## unmodified cobalt (0001), ordered monolayer of the alcohol C4H10O (R-OH → RO* + ½ H2, R = butyl), areal density 5.44 nm⁻², 2-molecule supercell
optB88-vdW on rev-vdW-DF2 geometries results
remark: not checked against measurements
energy change per molecule on reaction of the gas with the uncoated surface (negative if energy is released): -1.10 eV

## unmodified ruthenium (0001), ordered monolayer of the thiol C11H22S (R-SH → RS* + ½ H2, R = undec-10-enyl), areal density 4.54 nm⁻², 2-molecule supercell
optB88-vdW on rev-vdW-DF2 geometries results
remark: not checked against measurements
energy change per molecule on reaction of the gas with the uncoated surface (negative if energy is released): -3.24 eV

## pristine (101) face of TiO2 in the anatase structure, ordered monolayer of the carboxylic acid C7H6O2 (R-COOH → RCOO* + H*, R = phenyl, H* on a surface anion), areal density 5.17 nm⁻², 2-molecule supercell
BEEF-vdW on rev-vdW-DF2 geometries results
remark: not checked against measurements; protons moved, so the layer isn't quite the equation's product
energy change per molecule on reaction of the gas with the uncoated surface (negative if energy is released): -0.80 eV

## unmodified gold (111), ordered monolayer of the carboxylic acid C19H38O2 (R-COOH → RCOO* + ½ H2, R = octadecyl), areal density 4.58 nm⁻², 1-molecule supercell
r²SCAN+rVV10 on rev-vdW-DF2 geometries results
remark: not checked against measurements; without the herringbone reconstruction
energy change per molecule on reaction of the gas with the uncoated surface (negative if energy is released): -1.28 eV
work function of the unfunctionalized surface: 5.25 eV

## bare Mo(110), ordered monolayer of the alkyne C20H38 (R-C≡CH → RCC* + ½ H2, R = octadecyl), 3.58 molecules per nm², 1 per cell
optB88-vdW on rev-vdW-DF2 geometries results
remark: not checked against measurements
energy change per molecule on reaction of the gas with the uncoated surface (negative if energy is released): -5.31 eV

## bare (0001) surface of α-Al2O3, ordered monolayer of the alcohol C8H18O (R-OH → RO* + H*, R = octyl, H* on a surface anion), areal density 2.56 nm⁻², 1-molecule supercell
BEEF-vdW on rev-vdW-DF2 geometries results
remark: not checked against measurements
energy change per molecule on reaction of the gas with the uncoated surface (negative if energy is released): -2.11 eV

## β-Si3N4(0001) terminated with 6.0 OH nm⁻² and 6.0 NH nm⁻², ordered monolayer of the silanetriol C12H28O3Si (O-H* + R-Si(OH)3 → O-Si(OH)2R* + H2O, R = dodecyl), areal density 2 nm⁻², 1-molecule supercell
rev-vdW-DF2 results
remark: not checked against measurements; the silanes aren't cross-linked
energy change per molecule on reaction of the gas with the uncoated surface (negative if energy is released): -1.53 eV
area-normalized reaction energy with respect to the uncoated substrate and the vapor (negative values favorable): -3.1 eV/nm²

## HfO2(001) (monoclinic, clean surface), ordered monolayer of the thiol C11H24OS (R-SH → RS* + H*, R = 11-hydroxyundecyl, H* on a surface anion), areal density 2.53 nm⁻², 2-molecule supercell
BEEF-vdW on rev-vdW-DF2 geometries results
remark: not checked against measurements; includes a rearrangement of the surface
energy change per molecule on reaction of the gas with the uncoated surface (negative if energy is released): -1.79 eV

## bare TiN(100), ordered monolayer of the phosphonic acid C12H11O3P (R-PO(OH)2 → RPO3H* + ½ H2, R = biphenyl-4-yl), 3.2 molecules per nm², 2 per cell
rev-vdW-DF2 results
remark: not checked against measurements
energy change per molecule on reaction of the gas with the uncoated surface (negative if energy is released): -3.56 eV
area-normalized reaction energy with respect to the uncoated substrate and the vapor (negative values favorable): -11.4 eV/nm²
work function of the unfunctionalized surface: 3.19 eV

## unmodified tantalum (110), ordered monolayer of the carboxylic acid C13H26O2 (R-COOH → RCOO* + ½ H2, R = dodecyl), areal density 3.72 nm⁻², 2-molecule supercell
optB88-vdW on rev-vdW-DF2 geometries results
remark: not checked against measurements; a carboxylate has bent over, and binds through its carbon too
energy change per molecule on reaction of the gas with the uncoated surface (negative if energy is released): -4.65 eV

## unmodified copper (111), ordered monolayer of the phosphonic acid C10H6F17O3P (R-PO(OH)2 → RPO3* + H2, R = 1H,1H,2H,2H-perfluorodecyl), areal density 2.6 nm⁻², 1-molecule supercell
rev-vdW-DF2 results
remark: not checked against measurements
energy change per molecule on reaction of the gas with the uncoated surface (negative if energy is released): -1.10 eV
area-normalized reaction energy with respect to the uncoated substrate and the vapor (negative values favorable): -2.9 eV/nm²
work function of the unfunctionalized surface: 5.08 eV

## bare monoclinic WO3(001), ordered monolayer of the phosphonic acid C12H11O3P (R-PO(OH)2 → RPO3H* + H*, R = biphenyl-4-yl, H* on a surface anion), 1.84 molecules per nm², 1 per cell
optB88-vdW on rev-vdW-DF2 geometries results
remark: not checked against measurements; protons moved, so the layer isn't quite the equation's product
energy change per molecule on reaction of the gas with the uncoated surface (negative if energy is released): -2.82 eV

## bare Cu2O(111), ordered monolayer of the carboxylic acid C19H38O2 (R-COOH → RCOO* + H*, R = octadecyl, H* on a surface anion), 3.23 molecules per nm², 1 per cell
rev-vdW-DF2 results
remark: not checked against measurements; a non-stoichiometric surface may be more stable; protons moved, so the layer isn't quite the equation's product; includes a rearrangement of the surface
energy change per molecule on reaction of the gas with the uncoated surface (negative if energy is released): -2.88 eV
area-normalized reaction energy with respect to the uncoated substrate and the vapor (negative values favorable): -9.3 eV/nm²

## 4H-SiC(0001), with one OH on each top Si atom, ordered monolayer of the silanetriol C8H20O3Si (O-H* + R-Si(OH)3 → O-Si(OH)2R* + H2O, R = octyl), areal density 4.88 nm⁻², 2-molecule supercell
BEEF-vdW on rev-vdW-DF2 geometries results
remark: not checked against measurements; on the hexagonally stacked one of this polytype's two terraces; the silanes aren't cross-linked
energy change per molecule on reaction of the gas with the uncoated surface (negative if energy is released): 0.28 eV

## unmodified tungsten (110), ordered monolayer of the phosphonic acid C11H25O3P (R-PO(OH)2 → RPO3H* + ½ H2, R = undecyl), areal density 4.04 nm⁻², 2-molecule supercell
rev-vdW-DF2 results
remark: not checked against measurements
energy change per molecule on reaction of the gas with the uncoated surface (negative if energy is released): -3.55 eV
area-normalized reaction energy with respect to the uncoated substrate and the vapor (negative values favorable): -14.4 eV/nm²
work function of the unfunctionalized surface: 5.12 eV

## H-terminated Si(111) (one H per surface Si atom), ordered monolayer of the alkene C8H8 (Si-H* + R-CH=CH2 → Si-CH2CH2R*, R = phenyl), areal density 5.21 nm⁻², 2-molecule supercell
optB88-vdW on rev-vdW-DF2 geometries results
remark: not checked against measurements
energy change per molecule on reaction of the gas with the uncoated surface (negative if energy is released): -1.53 eV

## SiO2(0001) (α-quartz, 9.7 geminal SiOH/nm²), ordered monolayer of the silanetriol C8H20O3Si (O-H* + R-Si(OH)3 → O-Si(OH)2R* + H2O, R = octyl), areal density 4.87 nm⁻², 1-molecule supercell
r²SCAN+rVV10 on rev-vdW-DF2 geometries results
remark: not checked against measurements; the silanes aren't cross-linked
energy change per molecule on reaction of the gas with the uncoated surface (negative if energy is released): -1.05 eV